DFT results

Formula; Space group; Method; Energy of formation [eV/atom]
Fe2LaCaO6; P-1; r²SCAN; -2.53
TiAgF6; P-1; r²SCAN; -2.77
PrLi3As2; P-3m1; r²SCAN; -1.15
In2SrSe4; Cccm; r2SCAN+rVV10; -1.20